First-principles data

When the gas-phase reaction In(vinyl)3 → InH(vinyl)2 + C2H2 is calculated with ωB97M(2)//PBE0-D3(BJ) (remark: not checked against measurements), the H$_{TS}$ − H$_{reactants}$ at 298 K, single step is 224.2 kJ/mol. When the gas-phase reaction Ru(chd)(CO)2 + HOSiH2OSiH2OH → RuH(OSiH2OSiH2OH)(chd)(CO)2 (second reactant: a molecular model of a pair of neighbouring silanols; surface modeled: silica; chd: 1,3-cyclohexadiene) is calculated with PBE0-D3(BJ)//ωB97X-D3(BJ) (remark: not checked against measurements; a proton relay through the neighboring OH wasn't searched, and can be far lower), the enthalpic barrier at 298 K from infinitely separated reactants along the singlet reaction path is 70.0 kJ/mol. We ran optB88-vdW//ωB97M-V on the gas-phase reaction Ru(acac)3 → Ru(acac)2(CH3) + CH3C(O)CHCO (acac: acetylacetonate) (remark: the same calculation in ωB97M-V missed its lab check on main-group barriers; the saddle lies below the separated products; a bond opens before this saddle, over an unknown barrier) and found that its transition-state enthalpy relative to reactants at 298 K, one step is 192.6 kJ/mol. We ran ωB97M-V//PBE0-D3(BJ) on the gas-phase reaction Mo(NtBu)2H(StBu) → Mo(NtBu)2 + tBuSH (remark: not checked against measurements; the saddle lies below the separated products; spin-contaminated; the products need a change of spin) and found that its H$_{TS}$ − H$_{reactants}$ at 298 K, single step is 189.5 kJ/mol, its activation Gibbs energy ΔG‡ at 298 K and 1 bar for a single step is 184 kJ/mol, its activation Gibbs energy ΔG‡ at 500 K and 1 bar for a single step is 182 kJ/mol and its activation Gibbs energy ΔG‡ at 700 K and 1 bar for a single step is 180 kJ/mol. When the gas-phase reaction between SiCl(CH$_{3}$)$_{3}$ and SiCl$_{2}$ yielding the insertion product CH$_{3}$Si(CH$_{3}$)$_{2}$SiCl$_{3}$ is calculated with PW6B95-D3(BJ)//ωB97X-D3(BJ) (remark: the same calculation in ωB97M-V missed its lab check on activation energies), the enthalpic barrier at 298 K from infinitely separated reactants along the singlet reaction path is 40.6 kJ/mol. When the gas-phase reaction AlCl2(NHEt) → AlHCl2 + HN=CHMe is calculated with ωB97M-V//PBE0-D3(BJ) (remark: not checked against measurements; the saddle lies below the separated products), the H$_{TS}$ − H$_{reactants}$ at 298 K, single step is 143.5 kJ/mol, the activation Gibbs energy ΔG‡ at 298 K and 1 bar for a single step is 147 kJ/mol, the activation Gibbs energy ΔG‡ at 500 K and 1 bar for a single step is 149 kJ/mol and the activation Gibbs energy ΔG‡ at 700 K and 1 bar for a single step is 151 kJ/mol. We ran ωB97M-V//PBE0-D3(BJ) on the gas-phase reaction SiH3(NH2) → SiH2 + NH3 (remark: not checked against measurements) and found that its H$_{TS}$ − H$_{reactants}$ at 298 K, single step is 301.1 kJ/mol, its activation Gibbs energy ΔG‡ at 298 K and 1 bar for a single step is 301 kJ/mol, its activation Gibbs energy ΔG‡ at 500 K and 1 bar for a single step is 301 kJ/mol and its activation Gibbs energy ΔG‡ at 700 K and 1 bar for a single step is 301 kJ/mol. We ran CCSD(T)//ωB97X-D3(BJ) on the gas-phase reaction between SiCl(CH$_{3}$)$_{3}$ and SiCl$_{2}$ yielding the insertion product CH$_{3}$SiCl(CH$_{3}$)SiCl$_{2}$CH$_{3}$ (remark: the same calculation in ωB97M-V missed its lab check on activation energies) and found that its enthalpic barrier at 298 K from infinitely separated reactants along the singlet reaction path is 111.9 kJ/mol.